Calculated properties

r2SCAN + harmonic transition-state theory predicts that one additional O atom incorporated in an amorphous NbN matrix (average over simulation cells, without tunneling correction) (remark: not checked against measurements; a most stable site has a host atom moved to another place, and a lower one may have been missed; a cell of the glass isn't fully settled; the settled glass's own saddles weren't calculated, which makes the barrier unsure; for H in metallic glasses such barriers are mostly above the measured ones; a learned potential made the glass; may be off by several orders of magnitude) has a decimal logarithm of diffusivity D in m²·s⁻¹ at T = 25 °C of -53.4, a decimal logarithm of diffusivity D in m²·s⁻¹ at T = 100 °C of -44.1 and a decimal logarithm of diffusivity D in m²·s⁻¹ at T = 400 °C of -27.5.
RPBE + harmonic transition-state theory on rescaled r2SCAN geometries and vibrations predicts that migration of the C interstitial in hexagonal Os (#194) (slowest diffusion direction, parallel to the (001) plane) (remark: the same calculation in r2SCAN missed its lab check on diffusivities) has a base-10 logarithm of the diffusivity D (m²/s) at 100 °C of -27.5, a base-10 logarithm of the diffusivity D (m²/s) at 400 °C of -18.0, a base-10 logarithm of the diffusivity D (m²/s) at 800 °C of -13.5, a diffusion E$_a$ (local Arrhenius slope, 400 °C) of 1.58 eV and a log₁₀ of the diffusivity prefactor in m²/s at 400 °C of -6.1.
PBEsol + harmonic transition-state theory on rescaled r2SCAN geometries and vibrations predicts that migration of the Cl interstitial in hexagonal Ta$_2$AlC (#194) (in the (001) plane, along the fastest axis) (remark: not checked against measurements) has a base-10 logarithm of the diffusivity D (m²/s) at 100 °C of -35.1, a base-10 logarithm of the diffusivity D (m²/s) at 400 °C of -22.1, a base-10 logarithm of the diffusivity D (m²/s) at 800 °C of -16.0, a diffusion E$_a$ (local Arrhenius slope, 400 °C) of 2.17 eV and a log₁₀ of the diffusivity prefactor in m²/s at 400 °C of -5.9.
RPBE + harmonic transition-state theory on rescaled r2SCAN geometries and vibrations predicts that migration of the N interstitial in trigonal Ni$_2$Al$_3$ (#164) (in the (001) plane, along the fastest axis) (remark: not checked against measurements; the lowest interstitial has a host atom off its site, which may take a high barrier to reach; in the undisturbed crystal it would dissolve less, bind to vacancies more strongly and perhaps move faster; the barrier within one plane is at rougher settings; one hop wasn't confirmed by a DFT saddle, so a barrier may be higher; reaching this path from the most stable site may cost more) has a base-10 logarithm of the diffusivity D (m²/s) at 100 °C of -15.8, a base-10 logarithm of the diffusivity D (m²/s) at 400 °C of -12.3, a base-10 logarithm of the diffusivity D (m²/s) at 800 °C of -10.6, a diffusion E$_a$ (local Arrhenius slope, 400 °C) of 0.59 eV and a log₁₀ of the diffusivity prefactor in m²/s at 400 °C of -7.9.
PBEsol + harmonic transition-state theory on rescaled r2SCAN geometries and vibrations gives migration of the O interstitial in orthorhombic NiSi (#62) (fastest direction: [010]) (remark: not checked against measurements) a base-10 logarithm of the diffusivity D (m²/s) at 100 °C of -12.2, a base-10 logarithm of the diffusivity D (m²/s) at 400 °C of -9.7, a base-10 logarithm of the diffusivity D (m²/s) at 800 °C of -8.7, a diffusion E$_a$ (local Arrhenius slope, 400 °C) of 0.39 eV and a log₁₀ of the diffusivity prefactor in m²/s at 400 °C of -6.7.
r2SCAN+rVV10 + harmonic transition-state theory on rescaled r2SCAN geometries and vibrations gives migration of the B interstitial in tetragonal Ta$_4$N$_5$ (#87) (slowest diffusion direction, parallel to the (001) plane) (remark: not checked against measurements; the barrier for three-dimensional diffusion is at rougher settings; one hop wasn't confirmed by a DFT saddle, so a barrier may be higher; a lower path may have been missed; most of the impurity would be trapped at vacancies, so a measured diffusivity would be lower) a base-10 logarithm of the diffusivity D (m²/s) at 100 °C of -54.7, a base-10 logarithm of the diffusivity D (m²/s) at 400 °C of -33.1, a base-10 logarithm of the diffusivity D (m²/s) at 800 °C of -23.1, a diffusion E$_a$ (local Arrhenius slope, 400 °C) of 3.59 eV and a log₁₀ of the diffusivity prefactor in m²/s at 400 °C of -6.2.
RPBE + harmonic transition-state theory on rescaled r2SCAN geometries and vibrations predicts that one additional Cl atom incorporated in an amorphous TaC matrix (average over simulation cells, without tunneling correction) (remark: not checked against measurements; a site's energy may be too low, if the glass itself settled; a most stable site has a host atom moved to another place, and a lower one may have been missed; an unconverged hop may be higher; mostly host atoms move at a saddle, so the prefactor is poor; leaves out a cell with no converged saddle; for H in metallic glasses such barriers are mostly above the measured ones; a learned potential made the glass; may be off by several orders of magnitude) has a decimal logarithm of diffusivity D in m²·s⁻¹ at T = 25 °C of -70.5, a decimal logarithm of diffusivity D in m²·s⁻¹ at T = 100 °C of -57.8 and a decimal logarithm of diffusivity D in m²·s⁻¹ at T = 400 °C of -35.3.
RPBE + harmonic transition-state theory gives migration of the S interstitial in cubic Ni (#225) (FM spin configuration) (remark: not checked against measurements; most of the impurity would be trapped at vacancies, so a measured diffusivity would be lower) a base-10 logarithm of the diffusivity D (m²/s) at 100 °C of -20.1, a base-10 logarithm of the diffusivity D (m²/s) at 400 °C of -13.5, a base-10 logarithm of the diffusivity D (m²/s) at 800 °C of -10.4, a diffusion E$_a$ (local Arrhenius slope, 400 °C) of 1.09 eV and a log₁₀ of the diffusivity prefactor in m²/s at 400 °C of -5.3.
r2SCAN+rVV10 + harmonic transition-state theory on rescaled r2SCAN geometries and vibrations predicts that migration of the He interstitial in cubic Ni$_3$Al (#221) (remark: not checked against measurements; run without spin, though r2SCAN would give the crystal moments; most of the impurity would be trapped at vacancies, so a measured diffusivity would be lower) has a base-10 logarithm of the diffusivity D (m²/s) at 100 °C of -15.4, a base-10 logarithm of the diffusivity D (m²/s) at 400 °C of -11.1, a base-10 logarithm of the diffusivity D (m²/s) at 800 °C of -9.1, a diffusion E$_a$ (local Arrhenius slope, 400 °C) of 0.71 eV and a log₁₀ of the diffusivity prefactor in m²/s at 400 °C of -5.8.
PBEsol + harmonic transition-state theory on rescaled r2SCAN geometries and vibrations predicts that migration of the I interstitial in cubic Mo (#229) (remark: not checked against measurements; the small cell strains the interstitial, raising its energy; the small cell strains the saddle, raising its energy; most of the impurity would be trapped at vacancies, so a measured diffusivity would be lower) has a base-10 logarithm of the diffusivity D (m²/s) at 100 °C of -15.8, a base-10 logarithm of the diffusivity D (m²/s) at 400 °C of -12.3, a base-10 logarithm of the diffusivity D (m²/s) at 800 °C of -10.7, a diffusion E$_a$ (local Arrhenius slope, 400 °C) of 0.58 eV and a log₁₀ of the diffusivity prefactor in m²/s at 400 °C of -8.0.
RPBE + harmonic transition-state theory on rescaled r2SCAN geometries and vibrations gives migration of the I interstitial in orthorhombic TiSi (#62) (I on the Si site with that atom kicked out in the ground state, along the fastest diffusion direction, [100]) (remark: not checked against measurements; the lowest interstitial has a host atom off its site, which may take a high barrier to reach; in the undisturbed crystal it would dissolve less, bind to vacancies much more strongly and perhaps move faster; the small cell strains the interstitial, raising its energy; the small cell strains the saddle, raising its energy; one saddle of the network is mostly a move of host atoms, with an assumed prefactor; most of the impurity would be trapped at vacancies, so a measured diffusivity would be lower) a base-10 logarithm of the diffusivity D (m²/s) at 100 °C of -31.5, a base-10 logarithm of the diffusivity D (m²/s) at 400 °C of -20.4, a base-10 logarithm of the diffusivity D (m²/s) at 800 °C of -15.3, a diffusion E$_a$ (local Arrhenius slope, 400 °C) of 1.84 eV and a log₁₀ of the diffusivity prefactor in m²/s at 400 °C of -6.6.
PBEsol + harmonic transition-state theory on rescaled r2SCAN geometries and vibrations predicts that migration of the Cl interstitial in hexagonal Hf (#194) (in the (001) plane, along the fastest axis) (remark: not checked against measurements) has a base-10 logarithm of the diffusivity D (m²/s) at 100 °C of -30.9, a base-10 logarithm of the diffusivity D (m²/s) at 400 °C of -19.8, a base-10 logarithm of the diffusivity D (m²/s) at 800 °C of -14.6, a diffusion E$_a$ (local Arrhenius slope, 400 °C) of 1.85 eV and a log₁₀ of the diffusivity prefactor in m²/s at 400 °C of -5.9.
r2SCAN+rVV10 + harmonic transition-state theory on rescaled r2SCAN geometries and vibrations gives migration of the S interstitial in orthorhombic MoN (#62) (S on the N site with that atom kicked out in the ground state, along the fastest diffusion direction, [010]) (remark: not checked against measurements; the small cell strains the interstitial, raising its energy; the barrier along one axis is at rougher settings; a lower path may have been missed; most of the impurity would be trapped at vacancies, so a measured diffusivity would be lower) a base-10 logarithm of the diffusivity D (m²/s) at 100 °C of -68.1, a base-10 logarithm of the diffusivity D (m²/s) at 400 °C of -40.9, a base-10 logarithm of the diffusivity D (m²/s) at 800 °C of -28.3, a diffusion E$_a$ (local Arrhenius slope, 400 °C) of 4.51 eV and a log₁₀ of the diffusivity prefactor in m²/s at 400 °C of -7.1.
r2SCAN+rVV10 + harmonic transition-state theory on rescaled r2SCAN geometries and vibrations gives O migration by the interstitial mechanism in NbB2 (P6/mmm) (in the fastest direction, within the (001) plane) (remark: not checked against measurements; the real crystal is probably full of vacancies, unlike this ideal one; most of the impurity would be trapped at vacancies, so a measured diffusivity would be lower) a base-10 logarithm of the diffusivity D (m²/s) at 100 °C of -19.5, a base-10 logarithm of the diffusivity D (m²/s) at 400 °C of -13.9, a base-10 logarithm of the diffusivity D (m²/s) at 800 °C of -11.2, a diffusion E$_a$ (local Arrhenius slope, 400 °C) of 0.93 eV and a log₁₀ of the diffusivity prefactor in m²/s at 400 °C of -6.9.
PBEsol + harmonic transition-state theory on rescaled r2SCAN geometries and vibrations gives migration of the Cl interstitial in cubic HfC (#225) (at the energy minimum Cl displaces one C atom and sits on its lattice site) (remark: not checked against measurements; a lower path may have been missed; most of the impurity would be trapped at vacancies, so a measured diffusivity would be lower) a base-10 logarithm of the diffusivity D (m²/s) at 100 °C of -77.4, a base-10 logarithm of the diffusivity D (m²/s) at 400 °C of -46.3, a base-10 logarithm of the diffusivity D (m²/s) at 800 °C of -31.9, a diffusion E$_a$ (local Arrhenius slope, 400 °C) of 5.15 eV and a log₁₀ of the diffusivity prefactor in m²/s at 400 °C of -7.7.
PBEsol + harmonic transition-state theory on rescaled r2SCAN geometries and vibrations predicts that migration of the Cl interstitial in tetragonal TiAl (#123) (slowest diffusion direction, parallel to the (001) plane) (remark: not checked against measurements; run without spin, though r2SCAN would give the crystal moments; most of the impurity would be trapped at vacancies, so a measured diffusivity would be lower) has a base-10 logarithm of the diffusivity D (m²/s) at 100 °C of -29.2, a base-10 logarithm of the diffusivity D (m²/s) at 400 °C of -18.9, a base-10 logarithm of the diffusivity D (m²/s) at 800 °C of -14.1, a diffusion E$_a$ (local Arrhenius slope, 400 °C) of 1.71 eV and a log₁₀ of the diffusivity prefactor in m²/s at 400 °C of -6.1.